Crystal	Case	Theory	Workfunction [eV]
titanium monoselenide (TiSe)	(11-20) slab, about 8 Å thick	r2SCAN	3.78